crystal & space group & case & method & remark & result \\
\hline
Li2HfWO6 & #146 & neutral point defect Li(i), 40-atom cell & DFT (PBEsol) & doubtful & net spin moment of the cell 0.229 μB; largest spin moment on one atom 0.035 μB \\
ZrSnS3Se & #156 & neutral point defect V(Se), 24-atom cell & r²SCAN+D3(BJ) & doubtful: the moment doesn't fit the electron count, so bands are partly filled on this k-mesh & net spin moment of the cell 1.702 μB; largest spin moment on one atom 0.248 μB \\
Sn2Ge3SiN8 & C2/m & neutral Ge vacancy (6-fold site), 28-atom cell & DFT (PBEsol) & - & net spin moment of the cell 3.989 μB; largest spin moment on one atom 0.389 μB \\
In3GaTe4 & P3m1 & Cd substituting for In (site 2 of 3), 16.7% Cd & DFT (r2SCAN) & doubtful & net spin moment of the cell 0.132 μB; largest spin moment on one atom 0.020 μB \\
ordered InP0.5As0.5 & #160 & neutral point defect V(In) (next to 1 As and 3 P), 28-atom cell & PBE+D3(BJ) & doubtful: the moment doesn't fit the electron count, so bands are partly filled on this k-mesh & net spin moment of the cell 2.039 μB; largest spin moment on one atom 0.308 μB \\
LaYAl2O6 & #155 & neutral point defect V(La), 40-atom cell & RPBE & - & net spin moment of the cell 2.998 μB; largest spin moment on one atom 0.364 μB \\
Janus SnSSe & #156 & point defect Sb(Se), under +0.75% of biaxial strain in the (0001) plane, 1 in 9 & PBE+D3(BJ) & doubtful & net spin moment of the cell 0.238 μB; largest spin moment on one atom 0.031 μB \\
HfSiO4 & #141 & point defect As(O), 1 in 24 & DFT (r2SCAN) & - & net spin moment of the cell 1 μB; largest spin moment on one atom 0.249 μB \\
Y2Hf2O7 pyrochlore & - & point defect Bi(Hf), 1 in 8 & DFT (PBE) & - & net spin moment of the cell 0.999 μB; largest spin moment on one atom 0.174 μB \\
InGa2PAs2 & #156 & point defect Si(Ga) (next to 1 As and 3 P), 1 in 8 & BLYP & doubtful & net spin moment of the cell 0.318 μB; largest spin moment on one atom 0.066 μB \\
ordered Al0.5In0.5GaO3 & #146 & point defect Cd(Al), 1 in 4 & DFT (PBEsol) & - & net spin moment of the cell 1 μB; largest spin moment on one atom 0.122 μB \\
ordered Ge0.875Si0.125 & #156 & neutral point defect V(Ge) (site 3 of 7), 32-atom cell & DFT (PBE) & doubtful & net spin moment of the cell 0.324 μB; largest spin moment on one atom 0.034 μB \\
ordered ThSi0.5Ge0.5O4 & #119 & neutral point defect V(Si), 48-atom cell & r²SCAN+D3(BJ) & - & net spin moment of the cell 4 μB; largest spin moment on one atom 0.894 μB \\
SiO2 & #5 & point defect N(O) (site 5 of 5), 12.5% N & DFT (r2SCAN) & - & net spin moment of the cell 1 μB \\
WZ InP & - & point defect Pb(In), 1 in 18 & r²SCAN+rVV10 & doubtful & net spin moment of the cell 0.500 μB; largest spin moment on one atom 0.057 μB \\
YScGa4N6 & Cm & C substituting for N (site 3 of 4), 16.7% C & DFT (PBE) & doubtful & net spin moment of the cell 0.265 μB; largest spin moment on one atom 0.091 μB \\